DFT results

1. monoclinic Hf3C2O (#12), (10-2)-oriented surface: DFT-PBEsol γ_surf 1.9 J/m²
2. Mg2TeO5 (Cmcm), (110) surface: r²SCAN+rVV10 γ_surf 1.0 J/m²